Relaxed structures from a DFT study of these cases:
- an N vacancy with added 2 H near the interface of Si3N4 on the polar faces of Al0.25Ga0.75N
- an N vacancy near the interface of Si3N4 on the polar faces of Al0.25Ga0.75N

They can include metastable forms and reference structures, such as a clean host or a free molecule. Learned potentials proposed many of the starting structures, and made any amorphous part.

A periodic cell (Al20Ga55H23N145Si50, charge +2, net moment 1 μB), relaxed in r2SCAN:
293
Lattice="11.4786 0 0 -0.4415 11.4701 0 -0.3003 -0.2072 23.7841" pbc="T T T"
H 7.278 10.306 0.028
N 10.193 1.196 0.478
N 0.038 6.629 0.546
N 9.172 4.405 0.686
N 6.987 1.976 0.79
N 3.829 2.712 0.838
N 0.746 3.519 0.843
N 6.086 5.023 0.773
N 2.121 8.895 0.85
N 10.559 9.676 0.829
N 4.301 11.076 0.781
N 8.3 7.366 0.928
N 5.241 8.039 0.919
N 1.632 0.413 0.954
N 3.096 5.803 0.959
N 7.466 10.417 1.014
Ga 8.739 2.494 1.242
Ga 10.136 7.854 1.337
Al 9.247 10.964 1.319
Ga 6.534 0.272 1.425
Ga 3.356 0.89 1.439
Al 0.401 1.676 1.357
Ga 5.685 3.184 1.399
Ga 10.949 4.87 1.405
Ga 1.786 7.047 1.38
Al 0.834 10.184 1.419
Ga 2.575 4.092 1.459
Ga 7.832 5.567 1.45
Al 4.76 6.266 1.454
Ga 6.983 8.627 1.55
Ga 3.898 9.327 1.5
N 9.225 10.93 3.244
N 0.353 1.751 3.277
N 8.787 2.51 3.258
N 10.96 4.844 3.321
N 10.096 7.838 3.303
N 0.853 10.071 3.335
N 6.525 0.198 3.378
N 3.486 0.948 3.389
N 5.657 3.314 3.362
N 2.57 4.05 3.41
N 7.821 5.542 3.378
N 4.819 6.324 3.382
N 1.726 7.109 3.383
N 3.892 9.315 3.429
N 6.944 8.607 3.463
Ga 1.679 0.441 3.915
Ga 10.094 1.237 3.941
Ga 6.994 2.007 3.924
Ga 9.199 4.28 3.949
Al 3.034 5.824 3.919
Ga 10.542 9.641 3.938
Ga 3.896 2.747 3.983
Ga 0.799 3.513 3.964
Al 6.081 5.049 3.971
Ga -0.041 6.607 3.998
Ga 8.328 7.337 3.977
Al 5.211 8.073 4.016
Al 2.131 8.852 3.998
Ga 7.452 10.428 3.97
Ga 4.34 11.139 4.032
N 1.688 0.453 5.899
N 10.094 1.221 5.902
N 6.986 1.947 5.904
N 3.887 2.742 5.932
N 0.768 3.54 5.928
N 9.248 4.294 5.911
N 6.099 5.032 5.865
N 2.986 5.839 5.854
N 8.327 7.35 5.929
N 5.188 8.123 5.907
N 2.159 8.849 5.908
N 10.53 9.636 5.907
N 7.421 10.443 5.936
N -0.045 6.561 5.964
N 4.366 11.124 5.992
Al 6.544 0.205 6.525
Ga 8.756 2.491 6.504
Ga 5.662 3.242 6.519
Ga 2.564 4.044 6.513
Al 10.979 4.798 6.521
Ga 7.864 5.545 6.479
Ga 4.762 6.308 6.503
Al 1.712 7.094 6.49
Ga 10.094 7.864 6.549
Ga 6.973 8.633 6.495
Al 3.887 9.363 6.519
Ga 0.828 10.141 6.549
Ga 9.21 10.913 6.54
Ga 3.449 0.956 6.556
Ga 0.383 1.733 6.553
N 6.541 0.201 8.44
N 10.989 4.794 8.428
N 7.809 5.533 8.439
N 1.712 7.099 8.39
N 3.917 9.326 8.419
N 3.424 0.99 8.532
N 0.42 1.697 8.538
N 8.753 2.498 8.457
N 5.624 3.259 8.485
N 2.606 3.999 8.486
N 4.812 6.3 8.469
N 10.055 7.899 8.544
N 6.938 8.612 8.478
N 0.841 10.189 8.54
N 9.214 10.916 8.505
Ga 9.201 4.3 9.004
Al 6.075 5.005 9.026
Ga -0.044 6.603 9.028
Ga 8.263 7.317 9.024
Al 5.194 8.07 9.009
Ga 10.09 1.242 9.1
Ga 6.977 1.985 9.084
Al 3.892 2.747 9.091
Ga 0.841 3.512 9.123
Ga 3.005 5.806 9.076
Ga 2.151 8.858 9.111
Ga 7.435 10.411 9.073
Ga 4.314 11.129 9.056
Al 1.723 0.457 9.171
Ga 10.559 9.711 9.197
N 9.173 4.375 10.939
N 6.08 4.951 10.922
N 5.222 8.056 10.904
N 10.064 1.325 11.049
N 3.896 2.761 11.004
N 2.948 5.839 11.032
N -0.022 6.68 10.967
N 4.287 11.041 11.015
N 1.723 0.487 11.12
N 7.047 1.946 11.064
N 0.803 3.512 11.134
N 2.204 8.815 11.09
N 7.466 10.316 11.052
Ga 7.119 8.381 11.312
N 10.622 9.839 11.258
Ga 10.967 4.892 11.497
Ga 7.79 5.668 11.461
Ga 4.766 6.247 11.524
Ga 10.106 7.995 11.526
Ga 6.502 0.112 11.594
Al 8.774 2.606 11.555
Ga 5.668 3.193 11.627
Al 3.962 9.259 11.589
Ga 3.519 0.976 11.674
Al 0.35 1.723 11.659
Al 1.685 7.088 11.67
Ga 9.135 11.057 11.741
Ga 2.593 4.058 11.778
Ga 1.005 10.157 11.874
H 0.209 1.517 13.233
H 3.942 1.176 13.322
N 6.125 -0.034 13.429
N 8.934 3.002 13.356
N 10.811 5.247 13.436
N 8.159 5.869 13.39
N 5.045 6.078 13.429
N 6.995 8.24 13.367
N 1.448 7.155 13.558
N 10.086 7.896 13.563
N 4.081 8.694 13.554
H 6.973 9.233 13.586
N 5.564 3.148 13.692
N 2.947 4.284 13.65
N 9.007 0.053 13.813
N 1.586 9.835 13.827
H 6.534 3.362 13.944
H -0.015 4.549 13.863
Si 9.168 4.608 13.89
H 10.29 8.835 13.925
H 4.309 9.625 13.948
Si 8.432 7.405 14.045
Si 5.417 7.567 14.057
Si 4.554 4.627 14.201
Si -0.094 6.78 14.17
H 0.43 2.667 14.274
Si 2.41 8.366 14.335
Si 5.47 1.319 14.366
H 9.323 11.074 14.373
Si 6.958 11.31 14.549
Si 8.808 1.799 14.56
N 0.535 3.422 14.968
N 7.213 1.471 15.125
Si 2.169 3.899 15.116
Si 0.916 10.624 15.12
N 1.506 0.826 15.369
N 10.676 10.632 15.514
N 9.202 4.37 15.558
N 10.079 1.862 15.749
N 3.37 2.732 15.69
N 5.707 7.676 15.737
N 8.485 7.904 15.696
N 4.625 0.435 15.755
N 6.603 10.19 15.765
N 4.712 4.832 15.927
N -0.366 6.792 15.882
Si 10.607 3.48 16.011
N 2.822 8.05 16.006
Si -0.128 0.813 16.125
Si 3.005 1.181 16.152
H 9.022 5.127 16.205
N 1.949 5.255 16.242
Si 7.04 8.615 16.324
Si 4.539 3.339 16.833
Si 9.824 7.593 16.776
Si 4.38 7.928 16.762
N 1.296 10.034 16.752
Si 5.254 10.871 16.782
H 6.41 2.054 16.907
Si 3.449 5.391 17.049
Si 0.51 5.735 17.037
Si -0.358 10.207 17.157
N 4.255 9.569 17.389
N 11.059 4.212 17.459
Si 2.514 9.169 17.47
N 5.685 2.349 17.568
H 6.814 6.049 17.685
N -0.165 0.323 17.84
N 2.575 1.362 17.789
N 10.307 8.924 17.794
N 9.393 6.436 17.936
N 4.071 6.696 17.945
N 6.845 0.117 18.02
N 3.491 4.002 18.04
N 7.089 8.768 18.015
H 2.035 0.622 18.211
N 0.603 6.748 18.448
H 8.722 2.141 18.532
Si 7.921 5.991 18.654
Si 7.367 10.368 18.747
Si 2.671 2.738 18.799
Si 10.053 3.881 18.915
Si 5.903 1.28 19.011
N 9.637 2.205 18.97
N 8.353 4.429 19.193
Si 10.564 6.508 19.236
N 2.105 8.849 19.19
Si 10.355 0.688 19.281
N 8.977 10.672 19.355
Si 10.106 9.299 19.509
Si 6.499 8.125 19.591
Si 4.278 6.273 19.684
N 4.973 -0.067 19.805
N 1.298 3.03 19.824
Si 1.605 7.268 19.809
N 10.929 4.972 19.929
N 3.822 2.298 19.968
N 5.424 4.901 20.014
N 2.566 5.86 20.124
N 7.498 6.861 20.103
N 4.889 7.923 20.123
N 6.403 2.476 20.225
N 9.893 7.77 20.169
N 6.638 9.756 20.177
Si 7.111 4.044 20.3
N 2.138 0.322 20.359
N -0.03 9.892 20.449
Si 1.716 10.068 20.441
Si 1.125 4.651 20.48
Si 4.896 3.369 20.616
Si 3.772 0.74 20.654
Si 4.775 9.739 20.665
Si 1.123 1.597 20.913
N 10.983 0.936 20.993
H -0.389 10.707 20.965
Si 8.694 7.372 21.334
N 0.701 7.367 21.416
H 0.161 8.232 21.378
N 3.133 9.879 21.531
Si 7.256 10.097 21.782
N 8.362 0.284 22.012
N 7.346 4.322 22.037
N 0.772 4.829 22.188
N 9.547 6.029 22.218
N 8.204 8.748 22.176
H 7.557 0.833 22.341
N 4.069 0.942 22.331
N 4.505 3.646 22.269
N 5.525 10.147 22.264
Si 9.801 1.256 22.381
N 1.664 2.295 22.398
N 10.105 3.034 22.38
H 5.468 6.14 22.397
Si -0.164 6.241 22.512
Si 8.955 4.402 22.695
Si 5.761 4.75 22.804
Si 4.045 10.828 22.818
Si 3.42 2.412 22.903
Si 0.366 3.348 22.904
H 1.896 8.669 23.612
H 10.208 9.448 23.588
H 7.941 7.315 23.701
H 4.971 7.89 23.682

A periodic cell (Al20Ga55H23N145Si50, charge +2, net moment 1 μB), relaxed in r2SCAN:
293
Lattice="11.4786 0 0 -0.4415 11.4701 0 -0.3003 -0.2072 23.7841" pbc="T T T"
H 7.288 10.304 0.027
N 10.207 1.203 0.477
N 0.056 6.634 0.542
N 9.185 4.41 0.685
N 7.004 1.981 0.802
N 3.847 2.718 0.84
N 0.762 3.526 0.841
N 6.106 5.028 0.776
N 2.149 8.901 0.838
N 10.578 9.685 0.824
N 4.321 11.08 0.784
N 1.653 0.423 0.948
N 8.321 7.372 0.93
N 5.266 8.043 0.924
N 3.124 5.806 0.961
N 7.482 10.42 1.012
Ga 8.756 2.502 1.246
Ga 10.157 7.861 1.331
Al 9.261 10.972 1.311
Ga 6.554 0.275 1.429
Ga 3.378 0.896 1.436
Al 0.418 1.682 1.35
Ga 5.703 3.193 1.405
Ga 10.962 4.873 1.399
Ga 1.811 7.053 1.363
Al 0.861 10.191 1.401
Ga 2.592 4.098 1.455
Ga 7.85 5.574 1.453
Al 4.786 6.271 1.461
Ga 3.924 9.33 1.502
Ga 7.006 8.632 1.556
N 9.238 10.945 3.236
N 0.372 1.757 3.271
N 8.806 2.525 3.266
N 10.976 4.844 3.315
N 10.126 7.848 3.301
N 0.889 10.082 3.315
N 6.552 0.202 3.386
N 3.514 0.957 3.385
N 5.683 3.328 3.372
N 2.591 4.057 3.407
N 7.845 5.555 3.383
N 4.852 6.332 3.391
N 1.762 7.116 3.367
N 3.926 9.319 3.435
N 6.974 8.611 3.47
Ga 1.705 0.452 3.901
Ga 10.112 1.248 3.938
Ga 7.016 2.013 3.928
Al 3.066 5.829 3.911
Ga 10.572 9.668 3.9
Ga 3.92 2.758 3.98
Ga 0.82 3.519 3.957
Ga 9.214 4.295 3.963
Al 6.114 5.06 3.991
Ga -0.001 6.605 3.966
Ga 8.357 7.345 3.983
Al 5.246 8.079 4.032
Al 2.16 8.859 3.985
Ga 7.474 10.427 3.984
Ga 4.365 11.146 4.031
N 3.026 5.842 5.848
N 1.716 0.475 5.883
N 10.108 1.235 5.902
N 7.005 1.95 5.911
N 3.913 2.757 5.929
N 0.787 3.547 5.921
N 9.257 4.317 5.933
N 6.146 5.05 5.892
N 0.011 6.549 5.926
N 8.39 7.369 5.944
N 5.235 8.129 5.931
N 2.188 8.856 5.895
N 10.571 9.685 5.855
N 7.442 10.431 5.96
N 4.389 11.132 5.991
Ga 10.191 7.895 6.428
Al 6.566 0.204 6.532
Ga 3.474 0.97 6.547
Ga 0.401 1.741 6.543
Ga 8.771 2.506 6.508
Ga 5.687 3.252 6.52
Ga 2.584 4.051 6.507
Al 10.998 4.803 6.51
Ga 7.901 5.594 6.545
Ga 4.793 6.314 6.516
Al 1.757 7.096 6.471
Al 3.916 9.372 6.513
Ga 0.866 10.165 6.524
Ga 9.232 10.921 6.532
Ga 7.027 8.613 6.558
N 6.554 0.194 8.448
N 10.99 4.795 8.421
N 1.765 7.099 8.371
N 10.366 8.018 8.383
N 3.923 9.339 8.409
N 3.439 1.004 8.519
N 0.421 1.702 8.528
N 8.755 2.512 8.463
N 5.626 3.253 8.488
N 2.611 4.003 8.481
N 7.805 5.566 8.518
N 4.829 6.303 8.491
N 0.895 10.229 8.511
N 9.221 10.917 8.502
H 9.391 7.821 8.578
N 6.96 8.576 8.555
Ga 9.199 4.314 9.028
Al 6.059 4.98 9.05
Ga 0.033 6.572 8.998
Al 5.17 8.087 9.023
Ga 10.089 1.251 9.097
Ga 6.981 1.984 9.086
Al 3.892 2.747 9.093
Ga 0.846 3.511 9.12
Ga 3.026 5.8 9.082
Ga 2.16 8.869 9.096
Ga 7.445 10.396 9.09
Ga 4.314 11.139 9.058
Al 1.744 0.48 9.159
Ga 10.63 9.799 9.186
Ga 7.86 7.19 9.614
N -0.017 6.634 10.931
N 5.13 8.077 10.922
N 10.051 1.305 11.047
N 3.863 2.746 10.999
N 9.16 4.335 10.961
N 6.028 4.929 10.955
N 2.93 5.831 11.034
N 4.25 11.046 11.007
N 1.68 0.464 11.093
N 7.025 1.963 11.068
N 0.793 3.495 11.129
N 2.152 8.811 11.075
N 7.432 10.38 11.061
N 10.572 9.798 11.232
Ga 10.101 7.928 11.403
Ga 10.954 4.861 11.503
Ga 6.444 0.163 11.597
Al 8.765 2.575 11.571
Ga 7.731 5.523 11.584
Ga 4.728 6.249 11.567
Ga 6.84 8.642 11.581
Al 3.878 9.286 11.616
Ga 3.46 0.966 11.715
Al 0.337 1.707 11.652
Ga 5.616 3.164 11.651
Al 1.668 7.077 11.666
Ga 2.579 4.046 11.785
Ga 9.118 11.053 11.767
Ga 0.962 10.146 11.875
H 0.203 1.495 13.227
H 3.728 1.114 13.295
N 6.082 -0.004 13.426
N 8.93 2.962 13.373
N 10.794 5.225 13.433
N 8.133 5.813 13.427
N 9.996 7.851 13.45
N 6.959 8.26 13.413
N 5.011 6.095 13.454
N 1.404 7.156 13.543
N 4.048 8.699 13.558
N 5.551 3.127 13.725
N 2.936 4.281 13.653
N 9.012 0.01 13.798
H 10.204 8.806 13.761
N 1.553 9.824 13.816
H 6.526 3.364 13.942
H -0.018 4.544 13.868
Si 9.164 4.569 13.916
Si 8.333 7.411 14.014
H 4.265 9.629 13.96
Si -0.147 6.781 14.136
Si 5.45 7.606 14.052
Si 4.537 4.642 14.218
H 0.427 2.656 14.279
Si 2.386 8.354 14.333
H 9.317 11.019 14.371
Si 5.567 1.332 14.451
Si 6.946 11.206 14.494
Si 8.82 1.742 14.565
N 0.527 3.414 14.968
N 7.242 1.401 15.132
Si 2.159 3.896 15.119
Si 0.904 10.618 15.117
N 1.508 0.819 15.373
N 10.667 10.632 15.512
N 9.194 4.345 15.579
N 3.357 2.739 15.702
N 5.692 7.662 15.747
N 8.47 7.887 15.68
N 4.64 0.458 15.77
N 10.083 1.844 15.754
N 6.584 10.183 15.78
N 4.7 4.835 15.94
N -0.392 6.8 15.853
Si 10.605 3.463 16.02
N 2.804 8.045 16.005
Si -0.12 0.805 16.133
Si 3.007 1.183 16.152
H 9.03 5.119 16.211
N 1.938 5.258 16.236
Si 7.028 8.606 16.306
N 1.285 10.025 16.746
Si 4.528 3.345 16.844
Si 9.799 7.59 16.759
Si 4.369 7.926 16.756
Si 5.26 10.869 16.79
H 6.423 2.077 16.933
Si 0.496 5.745 17.017
Si 3.432 5.395 17.055
Si -0.368 10.198 17.153
N 4.242 9.573 17.381
N 11.061 4.213 17.457
Si 2.506 9.168 17.466
N 5.684 2.365 17.58
H 6.807 6.043 17.688
N -0.161 0.314 17.845
N 2.58 1.356 17.793
N 10.289 8.918 17.784
N 9.389 6.431 17.927
N 4.052 6.701 17.948
N 6.845 0.122 18.028
N 3.477 4.005 18.048
N 7.088 8.768 18.007
H 2.047 0.612 18.215
N 0.598 6.755 18.431
H 8.722 2.14 18.548
Si 7.919 5.987 18.651
Si 7.368 10.366 18.741
Si 2.666 2.734 18.803
Si 10.056 3.883 18.914
Si 5.904 1.28 19.018
N 9.645 2.205 18.97
N 8.354 4.426 19.194
Si 10.562 6.51 19.223
N 2.103 8.85 19.189
Si 10.359 0.685 19.282
N 8.976 10.672 19.356
Si 10.103 9.297 19.502
Si 6.5 8.124 19.582
Si 4.273 6.276 19.681
N 4.974 -0.066 19.809
N 1.294 3.028 19.826
Si 1.601 7.269 19.797
N 10.931 4.978 19.924
N 3.819 2.3 19.975
N 5.423 4.903 20.014
N 2.559 5.86 20.12
N 7.498 6.86 20.1
N 4.89 7.924 20.121
N 6.403 2.478 20.231
N 9.893 7.768 20.162
N 6.64 9.754 20.174
Si 7.113 4.045 20.302
N 2.14 0.321 20.365
N -0.031 9.891 20.443
Si 1.717 10.066 20.442
Si 1.126 4.654 20.474
Si 4.896 3.372 20.617
Si 3.774 0.74 20.658
Si 4.779 9.736 20.664
Si 1.126 1.597 20.916
N 10.987 0.935 20.996
H -0.392 10.705 20.961
Si 8.696 7.372 21.328
N 0.702 7.371 21.408
H 0.159 8.234 21.369
N 3.137 9.879 21.533
Si 7.262 10.096 21.777
N 8.369 0.284 22.016
N 7.353 4.324 22.037
N 0.777 4.833 22.184
N 9.552 6.032 22.218
N 8.21 8.748 22.175
H 7.563 0.832 22.343
N 4.075 0.942 22.335
N 4.513 3.65 22.272
N 5.532 10.146 22.263
Si 9.808 1.258 22.378
N 1.673 2.298 22.399
N 10.114 3.038 22.38
H 5.476 6.143 22.4
Si -0.158 6.245 22.505
Si 8.963 4.406 22.692
Si 5.771 4.753 22.805
Si 4.055 10.829 22.818
Si 3.43 2.415 22.904
Si 0.376 3.353 22.901
H 1.935 8.678 23.601
H 10.222 9.454 23.583
H 7.959 7.323 23.703
H 4.999 7.894 23.687

A periodic cell (Al20Ga55H23N145Si50, charge +2, net moment 1 μB), relaxed in r2SCAN:
293
Lattice="11.4786 0 0 -0.4415 11.4701 0 -0.3003 -0.2072 23.7841" pbc="T T T"
H 7.286 10.304 0.028
N 10.207 1.203 0.479
N 0.054 6.632 0.539
N 9.185 4.408 0.683
N 7.005 1.98 0.808
N 3.848 2.716 0.839
N 0.76 3.525 0.839
N 6.106 5.025 0.774
N 2.147 8.899 0.832
N 10.577 9.684 0.82
N 4.322 11.08 0.783
N 8.319 7.371 0.928
N 5.264 8.041 0.922
N 1.654 0.422 0.952
N 3.12 5.804 0.964
N 7.481 10.418 1.013
Ga 8.759 2.502 1.241
Al 0.418 1.682 1.346
Ga 10.156 7.858 1.322
Al 9.26 10.973 1.305
Ga 6.552 0.273 1.425
Ga 3.38 0.895 1.431
Ga 5.701 3.192 1.4
Ga 2.589 4.093 1.448
Ga 10.961 4.873 1.394
Ga 7.85 5.571 1.446
Ga 1.807 7.051 1.355
Al 0.86 10.189 1.395
Al 4.785 6.266 1.452
Ga 3.921 9.33 1.493
Ga 7.005 8.63 1.551
N 9.238 10.943 3.235
N 0.372 1.755 3.269
N 8.806 2.524 3.267
N 10.974 4.843 3.313
N 10.124 7.846 3.295
N 0.887 10.078 3.311
N 6.553 0.199 3.387
N 3.517 0.952 3.385
N 5.682 3.323 3.372
N 2.589 4.049 3.401
N 7.844 5.551 3.378
N 4.849 6.322 3.383
N 1.758 7.114 3.362
N 3.921 9.317 3.427
N 6.971 8.607 3.471
Ga 1.706 0.449 3.893
Ga 10.113 1.25 3.931
Ga 7.017 2.011 3.923
Al 3.059 5.822 3.896
Ga 10.573 9.663 3.894
Ga 3.919 2.753 3.975
Ga 0.817 3.518 3.951
Ga 9.213 4.294 3.961
Al 6.115 5.056 3.983
Ga -0.004 6.603 3.964
Ga 8.359 7.337 3.971
Al 5.234 8.07 4.011
Al 2.157 8.855 3.979
Ga 7.476 10.426 3.97
Ga 4.366 11.141 4.029
N 3.014 5.83 5.834
N 1.721 0.471 5.879
N 10.111 1.238 5.898
N 7.01 1.945 5.914
N 3.913 2.749 5.927
N 0.782 3.547 5.916
N 9.252 4.319 5.936
N 6.147 5.043 5.887
N 0.003 6.55 5.923
N 8.385 7.363 5.936
N 5.215 8.111 5.907
N 2.187 8.851 5.889
N 10.572 9.681 5.85
N 7.447 10.424 5.961
N 4.399 11.122 5.998
Ga 10.181 7.894 6.439
Al 6.577 0.2 6.523
Ga 3.48 0.962 6.546
Ga 0.409 1.742 6.533
Ga 8.775 2.509 6.508
Ga 5.686 3.247 6.512
Ga 2.578 4.041 6.501
Al 10.995 4.805 6.511
Ga 4.778 6.29 6.495
Al 1.752 7.09 6.465
Ga 7.008 8.599 6.481
Al 3.913 9.359 6.506
Ga 0.868 10.16 6.519
Ga 9.243 10.922 6.508
Ga 7.896 5.593 6.554
N 10.987 4.8 8.421
N 1.774 7.089 8.365
N 10.397 8.036 8.372
N 3.933 9.315 8.406
N 6.578 0.199 8.458
N 3.463 0.986 8.519
N 0.455 1.713 8.52
N 8.764 2.517 8.469
N 5.622 3.249 8.481
N 2.603 3.976 8.475
N 7.791 5.58 8.533
N 4.781 6.225 8.469
N 6.855 8.406 8.473
N 0.915 10.232 8.502
N 9.305 10.959 8.483
H 9.46 7.811 8.702
H 6.544 9.326 8.797
Ga 9.196 4.333 9.042
Ga 0.039 6.579 9.003
Al 5.056 7.959 9.029
Ga 10.152 1.31 9.109
Ga 6.977 2.034 9.098
Al 3.891 2.734 9.099
Ga 0.845 3.519 9.132
Al 6.055 4.972 9.06
Ga 2.992 5.76 9.088
Ga 2.155 8.861 9.101
Ga 4.316 11.114 9.077
Al 1.761 0.475 9.163
Ga 10.671 9.79 9.21
Ga 7.624 10.787 9.242
Ga 7.916 7.183 9.675
N -0.018 6.629 10.922
N 5.115 8.054 10.908
N 3.859 2.732 11.001
N 9.146 4.333 10.969
N 6.015 4.912 10.959
N 2.919 5.815 11.035
N 4.257 11.029 11.015
N 1.677 0.453 11.086
N 10.05 1.291 11.056
N 7.024 1.956 11.07
N 0.783 3.49 11.133
N 2.15 8.803 11.072
N 7.45 10.386 11.091
N 10.58 9.802 11.214
Ga 10.942 4.866 11.531
Ga 10.168 7.943 11.527
Ga 6.43 0.165 11.631
Al 8.769 2.57 11.589
Ga 7.7 5.486 11.648
Ga 4.713 6.228 11.583
Ga 6.849 8.596 11.566
Al 3.875 9.267 11.628
Ga 3.448 0.953 11.728
Al 0.343 1.7 11.662
Ga 5.603 3.151 11.67
Al 1.661 7.066 11.678
Ga 2.571 4.034 11.799
Ga 0.964 10.136 11.902
Ga 9.162 11.038 11.859
H 0.204 1.465 13.232
H 3.672 1.084 13.294
N 6.094 0.007 13.448
N 8.932 2.947 13.385
N 10.782 5.208 13.443
N 9.96 7.81 13.408
N 6.96 8.256 13.399
N 8.064 5.774 13.478
N 5.001 6.089 13.457
N 1.374 7.162 13.535
N 4.045 8.685 13.553
N 5.561 3.117 13.739
N 2.941 4.269 13.657
N 9.036 -0.008 13.821
N 1.571 9.837 13.816
H 6.536 3.37 13.943
H -0.026 4.543 13.877
Si 9.151 4.567 13.932
Si 8.384 7.428 13.985
Si 5.461 7.601 14.049
H 4.252 9.612 13.965
Si -0.23 6.845 14.097
Si 4.539 4.638 14.23
H 0.435 2.649 14.298
Si 2.367 8.341 14.329
H 9.336 10.983 14.404
Si 5.607 1.339 14.491
Si 6.964 11.192 14.509
Si 8.842 1.736 14.585
N 0.536 3.404 14.986
Si 2.161 3.898 15.128
Si 0.893 10.615 15.114
N 7.269 1.388 15.158
N 1.522 0.816 15.376
N 10.665 10.657 15.527
N 9.191 4.33 15.595
N 3.366 2.742 15.709
N 5.687 7.659 15.744
N 8.461 7.872 15.679
N 4.656 0.466 15.78
N 10.097 1.846 15.772
N -0.401 6.81 15.841
N 6.587 10.172 15.787
N 4.704 4.837 15.948
Si 10.611 3.469 16.03
N 2.801 8.044 16.001
Si -0.1 0.815 16.149
Si 3.017 1.183 16.154
H 9.024 5.113 16.216
N 1.942 5.262 16.236
Si 7.034 8.589 16.303
Si 9.793 7.595 16.743
Si 4.365 7.927 16.749
N 1.278 10.02 16.743
Si 5.266 10.862 16.795
H 6.437 2.089 16.948
Si 4.533 3.349 16.853
Si 0.492 5.766 16.996
Si 3.431 5.397 17.059
Si -0.373 10.201 17.153
N 4.239 9.572 17.379
N 11.069 4.224 17.461
Si 2.501 9.167 17.46
N 5.692 2.372 17.589
H 6.805 6.044 17.692
N 2.589 1.355 17.796
N 10.283 8.922 17.784
N -0.146 0.318 17.862
N 9.389 6.438 17.925
N 4.051 6.704 17.948
N 6.848 0.12 18.032
N 7.085 8.764 18.008
N 3.479 4.008 18.055
H 2.046 0.614 18.211
N 0.599 6.763 18.425
H 8.729 2.147 18.552
Si 7.923 5.991 18.648
Si 7.372 10.362 18.74
Si 2.666 2.734 18.805
Si 10.062 3.89 18.912
Si 5.91 1.279 19.02
N 9.651 2.211 18.976
N 8.356 4.43 19.194
Si 10.563 6.517 19.215
N 2.106 8.853 19.188
Si 10.362 0.688 19.284
N 8.977 10.676 19.359
Si 10.105 9.299 19.497
Si 6.501 8.122 19.579
Si 4.272 6.279 19.679
N 4.978 -0.064 19.813
N 1.292 3.028 19.828
Si 1.6 7.272 19.79
N 10.933 4.987 19.926
N 3.815 2.303 19.982
N 5.423 4.905 20.018
N 2.558 5.862 20.119
N 7.499 6.86 20.102
N 4.891 7.924 20.123
N 6.404 2.478 20.235
N 9.895 7.771 20.163
N 6.642 9.752 20.175
Si 7.113 4.048 20.298
N 2.142 0.321 20.369
N -0.03 9.891 20.445
Si 1.717 10.066 20.44
Si 1.126 4.658 20.469
Si 4.897 3.373 20.617
Si 3.775 0.741 20.658
Si 4.781 9.734 20.663
Si 1.128 1.597 20.916
N 10.989 0.935 21.001
H -0.391 10.703 20.964
Si 8.697 7.373 21.325
N 0.704 7.373 21.409
H 0.16 8.236 21.369
N 3.139 9.878 21.534
Si 7.264 10.094 21.776
N 8.37 0.283 22.018
N 7.353 4.324 22.037
N 0.779 4.833 22.183
N 9.552 6.032 22.219
N 8.211 8.746 22.181
H 7.563 0.833 22.334
N 4.077 0.942 22.336
N 4.514 3.65 22.274
N 5.535 10.144 22.265
Si 9.809 1.259 22.372
N 1.673 2.298 22.401
N 10.113 3.038 22.38
H 5.477 6.145 22.403
Si -0.158 6.245 22.496
Si 8.964 4.407 22.688
Si 5.772 4.754 22.8
Si 4.057 10.827 22.813
Si 3.431 2.415 22.901
Si 0.376 3.354 22.897
H 1.931 8.675 23.594
H 10.218 9.454 23.579
H 7.957 7.324 23.7
H 4.999 7.892 23.685
